First-principles data

- an isolated pair of neutral Mo and Rh atoms, lowest electronic state found: scalar-relativistic r²SCAN highest occupied orbital energy (1.3 Å apart) -3.69 eV, highest occupied orbital energy (1.4 Å apart) -3.73 eV, highest occupied orbital energy (1.5 Å apart) -3.77 eV, highest occupied orbital energy (1.6 Å apart) -3.81 eV, highest occupied orbital energy (1.8 Å apart) -3.83 eV, highest occupied orbital energy (2 Å apart) -3.70 eV
- Al (Fm$\bar{3}$m, cubic), Mn on Al's site at the intrinsic stacking fault on (111): r2SCAN magnetic moment of Mn (on the site nearest the fault plane) 3.33 μB, magnetic moment of Mn (far from the fault) 3.28 μB
- β-Si$_{3}$N$_{4}$, Mg$_{\mathrm{Si}}$, charge -1, Cs symmetry, local vibrational mode: the 2nd highest of 3, mostly of atoms other than the defect's Mg: r2SCAN harmonic wavenumber 1195 cm-1
- a-InGaZnO$_{4}$ (low density, 5.53 g/cc), Zn atom (bonded to 4 O; 2.90 Å from the defect) at interstitial H (charge -1; as a hydroxyl; nearest metals In at 2.5 Å, Ga at 2.6 Å, In at 2.8 Å, In at 2.8 Å and Zn at 2.9 Å): LAK on r²SCAN geometries (remark: such values missed their lab check; a learned potential made the glass; it may ionize in a larger cell; metals trap two of the electrons, and in HSE06 such forms are almost never as stable as charge +1) quadrupole coupling C_Q of ⁶⁷Zn 28.8 MHz
- the gas-phase dissociation Mo(PhEt)(CO)3 → Mo(PhEt)(CO)2 + CO, PhEt: ethylbenzene: ωB97M-V//ωB97X-D3(BJ) (remark: not checked against measurements) bond dissociation energy at 0 K 2.08 eV
- am-SiO$_{2}$ with a surface OH concentration of 4.1 per nm², Cl atom (in Cl2Si; bonded to Si; one of 2 alike) of reacted SiCl2 (inserted into a surface Si-O bond), adsorbed at an areal density of 0.69/nm²: PBEsol ΔSCF on r²SCAN+rVV10 geometries (remark: its lab check passed, but had no case like this; one small patch, and a learned potential made the glass; the surface is metastable, as it has a lower form; other products may be lower) core-level Cl 2p3/2 binding energy (from the vacuum level of the adsorbate-free surface, calibrated to one measured line) 205.47 eV
- substrate-free TiO$_{2}$ film (tetragonal rutile, P42/mnm) with (001) orientation and 10 layers of cations, 2×2 slab model with a 84 Å² cross section, 4 NH$_{3}$ added to each of its two faces: r²SCAN+rVV10 (remark: not checked against measurements) surface stress along the cell's 9.17 Å edge (positive if tensile) -0.20 N/m, surface stress perpendicular to the cell's 9.17 Å edge (positive if tensile) -0.35 N/m, magnitude of the shear surface stress along the cell's 9.17 Å edge 0.02 N/m
- gaseous SbCl3(NH3), name: amminetrichloroantimony: binary-encounter-Bethe (BEB) theory on Hartree-Fock orbitals with an ωB97M-V threshold (remark: not checked against measurements) total electron-impact ionization cross section at 70 eV 16.4 Å², total electron-impact ionization cross section at 100 eV 15.7 Å², total electron-impact ionization cross section at 200 eV 12.1 Å², total electron-impact ionization cross section at 500 eV 6.89 Å², total electron-impact ionization cross section at 1000 eV 4.12 Å²